DFT results

We ran transition-state theory on r2SCAN+rVV10 on the reaction [C4H7O2]* + Hf(NMe2)4 → NMe2* + [C4H7O2]Hf(NMe2)3 (Hf(NMe2)4 = tetrakis(dimethylamido)hafnium) at a full inhibitor layer of butanoic acid (bound by nPrCOOH + OH* → C4H7O2* + H2O; 3.4 per nm²), less one molecule per cell, on amorphous SiO2 surface bearing 4.1 OH groups per nm² (1.45 nm² cell, gas at 10 Pa) (remark: not checked against measurements; a higher saddle may lie on the way; an unconfirmed saddle; one patch of a glass that a learned potential made; the slab has a lower form; with estimated vibrations) and found that its log10 of the attempt frequency for reaction from the adsorbed state in s⁻¹ at 250 °C is 13.1 and its lg(k/s⁻¹) for the reaction starting from the adsorbed state, 250 °C is 1.0.
When the reaction N-H* + Ru(dmpd)2 → N-Ru(dmpd)* + Hdmpd (Ru(dmpd)2 = bis(2,4-dimethylpentadienyl)ruthenium) at a full inhibitor layer of acetylacetone (enol) (bound by Hacac + NH2* → C5H7O2* + NH3; 3.4 per nm²) on non-crystalline Si3N4 with 4.3 surface NH2 and 4.3 surface NH per square nanometer (1.16 nm² cell, gas at 10 Pa) is calculated with transition-state theory on r2SCAN+rVV10 (remark: not checked against measurements; from a constrained structure, not a true saddle; its edge-sharing tetrahedra may be unusually reactive; one patch of a glass that a learned potential made; the slab has a lower form; with estimated vibrations), the log10 of the attempt frequency for reaction from the adsorbed state in s⁻¹ at 250 °C is 12.9 and the lg(k/s⁻¹) for the reaction starting from the adsorbed state, 250 °C is -79.7.
We ran transition-state theory on r2SCAN+rVV10 on the reaction [C5H4N]* + Hf(MeCp)2Me(OMe) → Me* + [C5H4N]Hf(MeCp)2(OMe)* (Hf(MeCp)2Me(OMe) = methoxo(methyl)bis(methylcyclopentadienyl)hafnium) at a full inhibitor layer of pyridine (bound by pyridine → C5H4N* + ½ H2; 4.7 per nm²), less one molecule per cell, on W (110), bare (1.48 nm² cell, gas at 10 Pa) (remark: not checked against measurements; from a constrained structure, not a true saddle; the top may be a constrained point on the way into the layer; with estimated vibrations) and found that its log10 of the attempt frequency for reaction from the adsorbed state in s⁻¹ at 250 °C is 9.7 and its lg(k/s⁻¹) for the reaction starting from the adsorbed state, 250 °C is 2.8.
When the reaction SiH3(nBu) → SiH2(nBu)* + H* (SiH3(nBu) = butylsilane) on amorphous Al2O3 surface bearing 7.2 OH groups per nm² (1.11 nm² cell, gas at 10 Pa) is calculated with transition-state theory on r2SCAN+rVV10 (remark: this method missed its lab check on sticking probabilities; includes a surface proton's move; one patch of a glass that a learned potential made; the slab has a lower form; with estimated vibrations), the log10 of the attempt frequency for reaction from the adsorbed state in s⁻¹ at 250 °C is 11.0 and the lg(k/s⁻¹) for the reaction starting from the adsorbed state, 250 °C is 1.8.
When the reaction [C6H6N]* + Ru(C6H6)(chd) → [C6H6N]Ru(C6H6)* + chd (Ru(C6H6)(chd) = (benzene)(1,3-cyclohexadiene)ruthenium) at a full inhibitor layer of aniline (bound by aniline → C6H6N* + ½ H2; 1.9 per nm²) on Ru (0001), bare (1.57 nm² cell, gas at 10 Pa) is calculated with transition-state theory on r2SCAN+rVV10 (remark: not checked against measurements; from a constrained structure, not a true saddle; the true top may be higher; with estimated vibrations), the log10 of the attempt frequency for reaction from the adsorbed state in s⁻¹ at 250 °C is 12.9 and the lg(k/s⁻¹) for the reaction starting from the adsorbed state, 250 °C is -0.7.
When the reaction Ru(tmm)(CO)3 → Ru(tmm)(CO)2* + CO (Ru(tmm)(CO)3 = tricarbonyl(trimethylenemethane)ruthenium) at a full inhibitor layer of trimethoxy(propyl)silane (bound by Si(nPr)(OMe)3 + H* → SiC5H13O2* + CH4O; 1.8 per nm²), less one molecule per cell, on TiN(111), with a full layer of O in the places of the next N, and H on one O in three (1.62 nm² cell, gas at 10 Pa) is calculated with transition-state theory on r2SCAN+rVV10 (remark: not checked against measurements; a spectator ligand has slipped on or left its metal; from a constrained structure, not a true saddle; other bonds change too; the top may be a constrained point on the way into the layer; with estimated vibrations), the log10 of the attempt frequency for reaction from the adsorbed state in s⁻¹ at 250 °C is 13.3 and the lg(k/s⁻¹) for the reaction starting from the adsorbed state, 250 °C is -7.3.
We ran transition-state theory on r2SCAN+rVV10 on the reaction Hf(NMe2)4 → HfC8H24N4(H)* (in which the surface's O-H bond parts, with what it took from the surface in brackets; Hf(NMe2)4 = tetrakis(dimethylamido)hafnium) at a full inhibitor layer of benzenethiol (bound by PhSH + OH* → C6H5S* + H2O; 4.2 per nm²), less one molecule per cell, on amorphous HfO2 surface bearing 6.7 OH groups per nm² (1.19 nm² cell, gas at 10 Pa) (remark: not checked against measurements; an unconfirmed saddle; one patch of a glass that a learned potential made; with estimated vibrations) and found that its log10 of the attempt frequency for reaction from the adsorbed state in s⁻¹ at 250 °C is 9.2 and its lg(k/s⁻¹) for the reaction starting from the adsorbed state, 250 °C is 9.3.